GFN1-xTB (tight binding) gives BeAg₂I₄ [I4̄2m] a hole mass (harmonic mean over directions) of 0.831 m_e, a shear modulus (Hill average) of 6.75 GPa, a Young's modulus (Hill average) of 17.73 GPa, an elastic constant C11 of 18.93 GPa and an elastic constant C12 of 11.35 GPa.
PBEsol predicts that CsRbSbF₅ [Amm2] (remark: without LO-TO splitting) has a highest zone-center phonon of 521 cm⁻¹.
r²SCAN+rVV10 predicts that MgNi₂AuN [P4/mmm] has a volume of 11.9 Å³ per atom.
HISS gives CsRbY₂O₄ [P6̄m2] a calculated band gap of 5.20 eV.